{"formula": "ordered Mg0.5Cd0.5S", "sg": "Cm", "xc": "r2SCAN", "atomic volume [Å³/atom]": 23.9}